Simulation summary

## BaSr2Te3 (P-3m1), holes
HSE06 with spin–orbit coupling results
thermopower at 900 K for a doping level of 1e+18 cm⁻³: 607 uV/K
thermopower at 900 K for a doping level of 1e+19 cm⁻³: 409 uV/K
thermopower at 900 K for a doping level of 1e+20 cm⁻³: 219 uV/K
thermopower at 900 K for a doping level of 1e+21 cm⁻³: 72 uV/K